DFT results

Crystal; Symmetry; Case; Method; Remark; Result
an adlayer of SiH on Ru(10-11); -; 0.93 nm² cell; optB88-vdW//rev-vdW-DF2; -; "mean formation energy per adsorbate (1.1 per nm², against SiH4(g) and H2(g)) -2.24 eV; mean formation energy per adsorbate (4.3 per nm², against SiH4(g) and H2(g)) -2.18 eV; mean formation energy per adsorbate (7.6 per nm², against SiH4(g) and H2(g)) -2.06 eV; mean formation energy per adsorbate (8.6 per nm², against SiH4(g) and H2(g)) -1.95 eV; mean formation energy per adsorbate (9.7 per nm², against SiH4(g) and H2(g)) -1.90 eV; mean formation energy per adsorbate (11.9 per nm², against SiH4(g) and H2(g)) -1.70 eV"
WC (tungsten monocarbide); P-6m2; isolated [10-10] wire in vacuum, 0.83 nm in diameter,, wire stoichiometry W13C13, 26 atoms in the 1D unit cell; PBEsol on rescaled r2SCAN geometries; this method missed its lab check on elements' work functions; work function 4.47 eV